With r2SCAN+D3(BJ), we obtain for C10H18Br2N4S2Sn (P-1) (+1.2% [010] uniaxial strain) (remark: doubtful: the cells may differ in a second way, such as a distortion that only some of them made, so their differences needn't come from the stated change) an electron effective mass of 2.49 m_e.
Calculations on KU2S6 (Immm) with r²SCAN (remark: doubtful: this method may have relaxed the cell to another structure than the given one) yield a heat of formation of -1.54 eV/atom.